DFT results

formula  symmetry  theory  result
TlSrTiBr6  Cc  r²SCAN+U+rVV10  in-plane hole effective mass 13 mₑ; density of states effective mass of holes 8.6 mₑ; Nv at room temperature 6.3e+20 per cm³; ΔE to next VB (same spin) 0.00 eV; energy distance to the opposite-spin VBM 0.75 eV
BaAcPuO6  P-31c  r2SCAN  valence-band hole effective mass within the ab plane 3.8 mₑ; c-axis hole effective mass 2.1 mₑ
Pd8GaSi2  C2/m  r2SCAN  imaginary part of the interband dielectric function at 3 eV 11; imaginary part of the interband dielectric function at 5 eV 5.9
Ruddlesden-Popper Sr3Co2O7  -  r²SCAN+U  bare Drude plasma energy 2.33 eV; lowest bare plasma energy over all polarisations 0.56 eV; lowest-energy plasmon 3.34 eV; above-plasmon transparency window width 0.00 eV; localised surface plasmon Q factor (−ε1/ε2) for 633 nm light 0.15; solar absorptivity of the opaque material 62 %
La2Rh3Al9  C2/c  r2SCAN  average La Bader charge 1.23 e; average Rh Bader charge -3.70 e; average Al Bader charge 0.96 e
Bi4SnTe7  P-3m1  r²SCAN+rVV10  shear modulus 19.7 GPa; modulus of elasticity 48.9 GPa; Poisson's ratio ν 0.24; theoretical density 7.42 g/cc; bulk modulus 29.7 GPa; universal elastic anisotropy index 1.7
TiRh6Al5  Cmmm  r2SCAN  abs. cross section per particle volume (small sphere in water, 400–700 nm) 11 μm²/μm³; abs. cross section per particle volume (small sphere in water, 700–1350 nm) 6.8 μm²/μm³
Sc2Hf2Zr  Cmcm  r2SCAN  electron occupation of the 3d subshell per scandium atom 1.8; EF-referenced center of mass of the occupied Sc 3d partial DOS -0.94 eV; electron occupation of the 5d subshell per hafnium atom 3.0; EF-referenced center of mass of the occupied Hf 5d partial DOS -1.45 eV; electron occupation of the 4d subshell per zirconium atom 3.2; EF-referenced center of mass of the occupied Zr 4d partial DOS -1.32 eV